Relaxed structures from a DFT study of interstitial Zr at the 90° Shockley partial in Si (Fd-3m)

They can include metastable forms and reference structures, such as a clean host or a free molecule. Learned potentials proposed many of the starting structures, and made any amorphous part.

The defect in the dipole's cell (Si576Zr, charge +1, net moment 1 μB), relaxed in r2SCAN:
577
Lattice="18.8602 -18.9094 0.0129 21.0645 18.9094 -0.0214 0 0 15.3992" pbc="T T T"
Si 19.641 -16.149 0.018
Si 21.829 -15.348 0.019
Si 15.074 -12.993 0.013
Si 21.738 -12.991 0.013
Si 17.295 -12.201 0.015
Si 23.923 -12.162 0.012
Si 10.553 -9.848 0.014
Si 17.262 -9.837 0.012
Si 23.899 -9.821 0.008
Si 19.487 -9.055 0.011
Si 19.515 -6.696 0.011
Si 8.26 -5.881 0.009
Si 15.073 -5.894 0.005
Si 21.743 -5.912 0.008
Si 28.341 -5.936 0.018
Si 21.838 -3.556 0.008
Si 28.387 -3.591 0.019
Si 15.169 -3.529 0.005
Si 3.681 -2.756 0.019
Si 17.444 -2.757 0.006
Si 24.076 -2.792 -0.001
Si 17.738 -0.408 0.015
Si 1.084 0.398 0.028
Si 19.977 0.398 0
Zr 29.091 0.939 0.019
Si 20.255 2.748 0.009
Si 34.024 2.708 0.013
Si 7.339 2.79 0.002
Si 26.925 2.766 0.008
Si 13.742 2.893 0.017
Si 22.504 3.548 0.01
Si 15.952 3.603 0.008
Si 36.232 3.553 -0.001
Si 16.015 5.937 0.008
Si 22.612 5.906 0.006
Si 29.355 5.93 0.014
Si 18.224 6.709 0.004
Si 24.854 6.685 0.012
Si 31.631 6.661 0
Si 11.643 9.061 -0.011
Si 18.248 9.055 0.003
Si 24.89 9.052 0.004
Si 13.849 9.819 0.02
Si 20.455 9.85 -0.002
Si 27.125 9.832 0.012
Si 13.828 12.152 0.047
Si 20.423 12.205 -0.006
Si 27.103 12.208 0
Si 16.023 12.933 -0.012
Si 22.631 12.997 -0.006
Si 22.538 15.355 -0.009
Si 18.108 16.131 -0.011
Si 30.608 -2.883 0.127
Si 3.349 -0.397 0.08
Si 7.629 0.428 0.072
Si 29.35 3.563 0.091
Si 13.348 0.612 0.264
Si 31.208 -0.662 0.651
Si 11.135 0.616 1.256
Si 33.364 -0.601 1.708
Si 11.721 -3.422 1.806
Si 10.577 2.866 1.761
Si 16.326 -16.144 1.941
Si 18.526 -15.344 1.943
Si 18.422 -12.989 1.938
Si 25.024 -12.959 1.923
Si 13.915 -12.234 1.938
Si 20.629 -12.202 1.937
Si 13.902 -9.847 1.93
Si 20.593 -9.848 1.933
Si 27.186 -9.821 1.906
Si 16.141 -9.054 1.94
Si 22.8 -9.054 1.935
Si 29.404 -9.097 1.924
Si 9.434 -9.035 1.945
Si 29.398 -6.777 1.93
Si 16.17 -6.68 1.942
Si 22.821 -6.708 1.933
Si 9.436 -6.631 1.93
Si 18.417 -5.906 1.939
Si 25.034 -5.94 1.925
Si 11.689 -5.821 1.87
Si 25.109 -3.597 1.931
Si 4.835 -3.532 1.947
Si 18.519 -3.543 1.943
Si 33.756 -2.899 1.929
Si 20.77 -2.753 1.935
Si 27.315 -2.842 1.94
Si 14.058 -2.701 1.909
Si 21.026 -0.399 1.931
Si 23.289 0.402 1.908
Si 37.722 0.407 1.914
Si 4.075 2.761 1.934
Si 16.965 2.752 1.937
Si 23.602 2.751 1.932
Si 32.782 3.428 1.925
Si 19.19 3.546 1.936
Si 6.226 3.608 1.905
Si 12.711 3.728 1.922
Si 32.744 5.83 1.925
Si 19.295 5.901 1.93
Si 25.971 5.901 1.943
Si 12.734 6.035 1.93
Si 14.949 6.734 1.933
Si 21.518 6.7 1.931
Si 8.342 6.766 1.861
Si 28.266 9.045 1.939
Si 14.955 9.061 1.94
Si 21.554 9.059 1.927
Si 17.153 9.843 1.928
Si 23.778 9.85 1.928
Si 17.121 12.185 1.925
Si 23.755 12.215 1.923
Si 19.311 12.987 1.921
Si 25.979 13.011 1.925
Si 19.216 15.337 1.913
Si 21.4 16.144 1.915
Si 21.09 18.503 1.925
Si 31.592 -6.019 2.009
Si 7.058 -2.705 1.956
Si 27.517 -0.508 1.969
Si 14.529 -0.373 2.011
Si 4.479 0.415 2.001
Si 16.747 0.399 1.963
Si 30.478 2.664 2.02
Si 25.886 3.535 1.97
Si 28.237 6.646 1.98
Si 31.583 -3.693 2.073
Si 6.792 -0.339 2.107
Si 29.802 0.306 2.412
Si 11.234 -0.341 3.464
Si 34.291 0.358 3.699
Si 9.466 3.682 3.695
Si 26.088 -9.077 3.84
Si 12.78 -9.026 3.847
Si 12.794 -6.628 3.826
Si 10.66 -2.648 3.755
Si 24.299 -0.41 3.843
Si 36.59 -0.415 3.785
Si 1.105 0.406 3.848
Si 26.519 0.377 3.846
Si 34.003 2.719 3.834
Si 13.684 2.781 3.828
Si 36.224 3.541 3.839
Si 9.449 6.006 3.764
Si 18.238 9.035 3.849
Si 20.415 12.194 3.846
Si 27.147 12.26 3.846
Si 22.621 12.987 3.845
Si 22.522 15.343 3.839
Si 18.115 16.145 3.836
Si 19.648 -16.145 3.869
Si 21.833 -15.342 3.87
Si 15.072 -13.003 3.86
Si 21.733 -12.993 3.863
Si 17.294 -12.209 3.863
Si 23.926 -12.197 3.858
Si 10.551 -9.864 3.864
Si 23.888 -9.855 3.856
Si 17.265 -9.845 3.86
Si 19.49 -9.06 3.859
Si 26.087 -6.751 3.852
Si 19.521 -6.701 3.859
Si 28.302 -6.048 3.853
Si 15.056 -5.868 3.865
Si 21.745 -5.908 3.858
Si 8.323 -5.799 3.864
Si 28.313 -3.74 3.859
Si 21.846 -3.553 3.858
Si 34.826 -3.616 3.877
Si 15.128 -3.492 3.871
Si 8.312 -3.385 3.854
Si 3.657 -2.765 3.863
Si 24.073 -2.766 3.854
Si 17.421 -2.744 3.87
Si 3.336 -0.405 3.871
Si 17.715 -0.394 3.928
Si 13.431 0.424 3.904
Si 19.981 0.398 3.887
Si 20.263 2.749 3.861
Si 27 2.701 3.887
Si 7.293 2.892 3.857
Si 15.901 3.549 3.857
Si 22.512 3.548 3.859
Si 29.369 5.813 3.907
Si 15.993 5.899 3.855
Si 22.622 5.911 3.854
Si 31.616 6.642 3.855
Si 18.207 6.685 3.853
Si 24.864 6.705 3.863
Si 11.641 6.771 3.851
Si 11.637 9.09 3.856
Si 24.905 9.076 3.853
Si 13.856 9.81 3.87
Si 20.445 9.838 3.851
Si 27.147 9.869 3.857
Si 13.844 12.133 3.897
Si 16.022 12.951 3.857
Si 30.453 -2.888 3.999
Si 29.345 3.404 3.96
Si 7.702 0.603 4.124
Si 29.881 -0.659 4.587
Si 9.905 0.607 5.125
Si 27.676 -0.619 5.591
Si 10.443 2.85 5.628
Si 11.711 -3.433 5.74
Si 33.443 -0.434 5.707
Si 37.706 0.399 5.711
Si 8.355 6.744 5.715
Si 21.108 18.51 5.746
Si 16.307 -16.152 5.789
Si 18.513 -15.354 5.794
Si 18.416 -12.996 5.791
Si 25.021 -12.946 5.797
Si 13.945 -12.202 5.784
Si 20.624 -12.208 5.79
Si 20.587 -9.853 5.788
Si 13.917 -9.827 5.771
Si 27.193 -9.833 5.761
Si 22.795 -9.063 5.781
Si 29.398 -9.07 5.792
Si 9.431 -9.043 5.789
Si 16.153 -9.046 5.783
Si 16.181 -6.679 5.78
Si 22.815 -6.717 5.784
Si 29.395 -6.748 5.8
Si 9.435 -6.642 5.786
Si 31.602 -6.012 5.826
Si 18.426 -5.906 5.783
Si 25.025 -5.95 5.778
Si 11.683 -5.829 5.764
Si 25.083 -3.615 5.785
Si 4.819 -3.548 5.78
Si 18.532 -3.548 5.783
Si 27.293 -2.908 5.776
Si 20.781 -2.753 5.785
Si 33.707 -2.799 5.774
Si 7.028 -2.707 5.771
Si 14.019 -2.695 5.821
Si 21.06 -0.404 5.797
Si 4.316 0.408 5.824
Si 23.297 0.402 5.784
Si 16.951 2.747 5.787
Si 4.077 2.772 5.784
Si 23.601 2.751 5.783
Si 19.184 3.539 5.783
Si 25.877 3.529 5.788
Si 32.864 3.515 5.787
Si 6.234 3.628 5.802
Si 12.656 3.582 5.754
Si 12.701 5.927 5.761
Si 19.292 5.898 5.779
Si 25.973 5.897 5.783
Si 32.789 5.887 5.776
Si 14.916 6.686 5.779
Si 21.518 6.692 5.779
Si 28.231 6.662 5.799
Si 14.941 9.022 5.787
Si 21.553 9.052 5.775
Si 28.261 9.051 5.781
Si 17.145 9.812 5.773
Si 23.776 9.844 5.778
Si 17.125 12.153 5.767
Si 23.749 12.207 5.77
Si 19.308 12.986 5.768
Si 25.971 12.998 5.77
Si 19.223 15.344 5.762
Si 21.408 16.148 5.765
Si 31.581 -3.688 5.869
Si 6.525 -0.373 5.885
Si 16.588 0.406 5.854
Si 30.644 2.678 5.88
Si 14.265 -0.334 5.951
Si 31.267 0.375 6.134
Si 9.812 -0.373 7.31
Si 10.408 -2.68 7.597
Si 26.754 0.336 7.584
Si 34.521 0.369 7.611
Si 9.463 3.674 7.588
Si 9.44 5.996 7.642
Si 19.64 -16.149 7.722
Si 21.828 -15.348 7.722
Si 15.074 -12.994 7.715
Si 21.738 -12.991 7.715
Si 17.295 -12.2 7.717
Si 23.923 -12.163 7.713
Si 10.551 -9.86 7.715
Si 17.264 -9.836 7.713
Si 23.898 -9.822 7.71
Si 19.489 -9.052 7.713
Si 12.787 -9.049 7.698
Si 26.106 -9.042 7.686
Si 12.816 -6.664 7.676
Si 19.52 -6.692 7.713
Si 26.126 -6.703 7.702
Si 8.259 -5.881 7.709
Si 15.072 -5.895 7.707
Si 21.748 -5.903 7.711
Si 28.339 -5.94 7.722
Si 28.384 -3.597 7.733
Si 34.818 -3.64 7.671
Si 8.185 -3.508 7.698
Si 15.17 -3.529 7.707
Si 21.853 -3.544 7.714
Si 3.68 -2.755 7.719
Si 17.445 -2.756 7.709
Si 24.087 -2.754 7.708
Si 17.745 -0.408 7.72
Si 24.441 -0.411 7.655
Si 36.729 -0.412 7.664
Si 1.08 0.398 7.735
Si 19.987 0.397 7.708
Si 20.26 2.746 7.708
Si 27.021 2.696 7.675
Si 34.021 2.706 7.713
Si 7.338 2.79 7.702
Si 13.741 2.893 7.716
Si 29.329 3.439 7.73
Si 22.509 3.544 7.708
Si 15.95 3.603 7.707
Si 36.228 3.551 7.704
Si 29.363 5.835 7.711
Si 16.014 5.938 7.707
Si 22.616 5.902 7.705
Si 31.61 6.649 7.697
Si 11.644 6.737 7.682
Si 18.223 6.71 7.704
Si 24.859 6.682 7.708
Si 24.892 9.049 7.702
Si 11.642 9.059 7.689
Si 18.247 9.055 7.703
Si 13.853 9.805 7.709
Si 27.127 9.83 7.707
Si 20.454 9.851 7.699
Si 13.837 12.131 7.729
Si 20.422 12.206 7.695
Si 27.103 12.207 7.698
Si 16.024 12.934 7.681
Si 22.629 12.999 7.696
Si 22.537 15.357 7.693
Si 18.111 16.133 7.682
Si 30.601 -2.875 7.827
Si 3.346 -0.397 7.784
Si 7.628 0.428 7.773
Si 13.347 0.612 7.964
Si 31.155 -0.629 8.283
Si 11.134 0.615 8.955
Si 33.329 -0.619 9.356
Si 11.72 -3.423 9.506
Si 10.577 2.866 9.46
Si 16.318 -16.147 9.645
Si 18.521 -15.345 9.647
Si 18.422 -12.988 9.64
Si 25.023 -12.96 9.624
Si 13.899 -12.252 9.637
Si 20.63 -12.198 9.638
Si 13.895 -9.859 9.63
Si 20.598 -9.842 9.634
Si 27.185 -9.823 9.607
Si 16.135 -9.061 9.64
Si 29.402 -9.099 9.626
Si 9.431 -9.038 9.64
Si 22.807 -9.042 9.636
Si 29.399 -6.779 9.634
Si 16.169 -6.685 9.643
Si 22.837 -6.692 9.634
Si 9.436 -6.634 9.629
Si 18.417 -5.907 9.64
Si 25.052 -5.909 9.628
Si 11.688 -5.822 9.569
Si 25.148 -3.557 9.632
Si 4.834 -3.533 9.647
Si 18.523 -3.543 9.644
Si 33.76 -2.907 9.612
Si 20.776 -2.751 9.638
Si 14.057 -2.701 9.609
Si 21.06 -0.4 9.629
Si 27.607 -0.423 9.611
Si 23.338 0.391 9.592
Si 37.701 0.402 9.62
Si 23.618 2.741 9.621
Si 4.076 2.76 9.635
Si 16.964 2.754 9.636
Si 32.735 3.392 9.625
Si 19.19 3.546 9.632
Si 25.905 3.501 9.615
Si 6.226 3.607 9.606
Si 12.71 3.728 9.621
Si 32.724 5.806 9.617
Si 19.295 5.901 9.629
Si 25.984 5.875 9.622
Si 12.733 6.035 9.63
Si 28.244 6.639 9.645
Si 14.949 6.734 9.632
Si 21.518 6.698 9.627
Si 8.341 6.765 9.562
Si 28.266 9.036 9.631
Si 14.955 9.06 9.639
Si 21.554 9.058 9.625
Si 17.152 9.844 9.627
Si 23.779 9.847 9.625
Si 17.119 12.187 9.622
Si 23.755 12.212 9.623
Si 19.309 12.988 9.62
Si 25.978 13.01 9.623
Si 19.213 15.339 9.61
Si 21.396 16.145 9.615
Si 21.076 18.502 9.631
Si 31.606 -6.06 9.688
Si 31.609 -3.751 9.723
Si 27.365 -2.782 9.66
Si 7.057 -2.705 9.656
Si 14.528 -0.373 9.71
Si 4.478 0.414 9.703
Si 16.745 0.4 9.662
Si 30.39 2.655 9.702
Si 6.791 -0.339 9.808
Si 29.826 0.348 9.885
Si 11.234 -0.341 11.163
Si 34.227 0.327 11.385
Si 9.467 3.681 11.395
Si 26.09 -9.069 11.54
Si 12.777 -9.03 11.546
Si 12.793 -6.63 11.524
Si 10.659 -2.648 11.454
Si 24.346 -0.405 11.546
Si 36.552 -0.421 11.491
Si 1.099 0.405 11.549
Si 26.579 0.373 11.546
Si 33.969 2.693 11.529
Si 13.684 2.782 11.527
Si 22.512 3.543 11.541
Si 36.199 3.528 11.54
Si 22.623 5.906 11.548
Si 9.449 6.005 11.464
Si 31.607 6.637 11.549
Si 24.869 6.687 11.544
Si 18.237 9.037 11.548
Si 24.908 9.063 11.546
Si 27.146 9.867 11.546
Si 20.413 12.194 11.546
Si 27.145 12.258 11.543
Si 22.619 12.986 11.545
Si 22.518 15.342 11.54
Si 18.11 16.144 11.535
Si 19.648 -16.145 11.569
Si 21.833 -15.341 11.57
Si 15.061 -13.015 11.558
Si 21.735 -12.991 11.563
Si 17.286 -12.215 11.562
Si 23.927 -12.193 11.558
Si 10.549 -9.867 11.561
Si 23.892 -9.85 11.556
Si 17.263 -9.85 11.559
Si 19.489 -9.06 11.559
Si 19.525 -6.7 11.559
Si 26.097 -6.74 11.551
Si 28.307 -6.028 11.555
Si 15.054 -5.87 11.564
Si 21.751 -5.903 11.558
Si 8.322 -5.801 11.562
Si 28.34 -3.717 11.57
Si 34.823 -3.619 11.568
Si 15.126 -3.493 11.57
Si 21.86 -3.548 11.557
Si 8.311 -3.386 11.554
Si 30.517 -2.946 11.635
Si 3.654 -2.766 11.563
Si 24.091 -2.755 11.556
Si 17.42 -2.744 11.567
Si 3.332 -0.406 11.572
Si 17.718 -0.395 11.623
Si 13.431 0.425 11.602
Si 19.987 0.396 11.574
Si 20.264 2.747 11.555
Si 26.978 2.704 11.568
Si 7.294 2.892 11.557
Si 29.299 3.438 11.637
Si 15.901 3.552 11.557
Si 29.355 5.834 11.593
Si 15.992 5.903 11.557
Si 18.207 6.687 11.552
Si 11.642 6.77 11.551
Si 11.638 9.089 11.556
Si 13.858 9.806 11.572
Si 20.444 9.838 11.55
Si 13.845 12.126 11.596
Si 16.021 12.949 11.557
Si 7.704 0.602 11.823
Si 30.011 -0.695 11.991
Si 9.907 0.607 12.824
Si 27.939 -0.516 13.235
Si 10.445 2.85 13.328
Si 11.71 -3.432 13.439
Si 37.688 0.395 13.407
Si 8.356 6.745 13.413
Si 21.097 18.508 13.445
Si 16.302 -16.154 13.484
Si 18.511 -15.354 13.491
Si 18.416 -12.995 13.489
Si 25.023 -12.946 13.496
Si 13.931 -12.219 13.483
Si 20.626 -12.204 13.488
Si 13.909 -9.838 13.469
Si 20.594 -9.846 13.486
Si 27.194 -9.832 13.458
Si 16.146 -9.054 13.481
Si 29.399 -9.069 13.491
Si 9.43 -9.042 13.485
Si 22.803 -9.049 13.48
Si 16.177 -6.685 13.477
Si 22.833 -6.698 13.482
Si 29.396 -6.747 13.496
Si 9.434 -6.641 13.484
Si 31.604 -6.016 13.529
Si 18.423 -5.91 13.48
Si 25.049 -5.916 13.476
Si 11.682 -5.829 13.462
Si 4.819 -3.55 13.479
Si 18.528 -3.551 13.479
Si 25.146 -3.57 13.476
Si 20.778 -2.757 13.477
Si 27.357 -2.796 13.475
Si 33.716 -2.815 13.481
Si 7.028 -2.708 13.47
Si 14.018 -2.695 13.518
Si 33.431 -0.455 13.451
Si 21.051 -0.407 13.49
Si 4.319 0.408 13.521
Si 16.588 0.406 13.547
Si 23.287 0.404 13.457
Si 16.952 2.748 13.485
Si 30.57 2.659 13.539
Si 4.079 2.772 13.482
Si 23.58 2.753 13.479
Si 19.186 3.54 13.478
Si 25.848 3.527 13.461
Si 32.828 3.475 13.498
Si 6.236 3.629 13.5
Si 12.658 3.582 13.454
Si 12.702 5.927 13.461
Si 19.293 5.898 13.477
Si 25.96 5.896 13.484
Si 32.768 5.863 13.47
Si 14.915 6.691 13.483
Si 21.519 6.691 13.474
Si 28.212 6.678 13.478
Si 14.938 9.03 13.495
Si 21.553 9.051 13.473
Si 28.255 9.064 13.479
Si 17.144 9.813 13.474
Si 23.778 9.838 13.472
Si 17.122 12.155 13.469
Si 23.75 12.202 13.467
Si 19.305 12.986 13.469
Si 25.971 12.995 13.468
Si 19.216 15.343 13.463
Si 21.403 16.146 13.466
Si 31.589 -3.694 13.557
Si 6.527 -0.374 13.583
Si 14.265 -0.334 13.648
Si 31.191 0.292 13.729
Si 9.814 -0.373 15.01
Si 10.409 -2.681 15.296
Si 34.517 0.376 15.329
Si 9.464 3.674 15.287
Si 9.441 5.997 15.341
Si 12.791 -9.046 15.396
Si 26.107 -9.041 15.383
Si 12.816 -6.661 15.373
Si 26.128 -6.702 15.398
Si 34.814 -3.641 15.386
Si 8.186 -3.508 15.397
Si 24.333 -0.444 15.367
Si 36.727 -0.414 15.372
Si 26.58 0.326 15.364
Si 11.645 6.738 15.381
